We ran GGA-PBEsol on a (130)-oriented surface of V3GeN in Cmcm and found that its surface energy is 1.63 J/m². When a (20-21)-oriented surface of Ni6HfSi4 in P-6m2 is calculated with r²SCAN (remark: on the NiSi side of (20−21), with the saddle 0.67 eV below the gas), the barrier to splitting gaseous NH3 in r2SCAN is 0.00 eV. When a (31-2)-oriented surface of Pb3Na2S4 in C2/m is calculated with r²SCAN+rVV10, the semilocal electron affinity is 3.03 eV and the semilocal ionisation energy is 4.64 eV. We ran r²SCAN on a (10-1)-oriented surface of Y4C5 in P2/m and found that its surface energy is 1.18 J/m². We ran r²SCAN+rVV10 on Hf3Rb2Te6 in C2/m and found that its density is 6.52 g/cm³, its energy above competing phases is 3 meV/atom, its cohesive energy is 4.41 eV/atom and its states at Fermi level is 0.39 per eV per atom. We ran r²SCAN+rVV10 on GaPtMg2 in P63/mmc and found that its shear modulus is 55 GPa and its Young's modulus is 138 GPa. When ordered Ba0.2Sr0.8O in R-3m is calculated with r²SCAN, the density is 5.25 g/cm³, the energy above competing phases is 15 meV/atom and the cohesive energy is 5.25 eV/atom. When Li_i in ilmenite-type TiZnO3 in R-3 is calculated with the study of a defect (r²SCAN, against HSE06's band edges), the defect's formation energy in mid-gap, under the growth that favours it is 0.15 eV and the interstitial's formation energy in mid-gap, from its element is -1.92 eV. We ran HSE on ZrCa6S8 in Fm-3m and found that its calculated least direct gap is 3.07 eV. When SnCdCu2TeS3 in Cm is calculated with r²SCAN+rVV10, the shear modulus is 23 GPa and the Young's modulus is 62 GPa. We ran r²SCAN on Sn2Au5 in C2/m and found that its magnetic moment is 0.00 μB per atom. We ran r²SCAN on a (100)-oriented surface of RuV2Ge in Ama2 and found that its work function is 4.15 eV.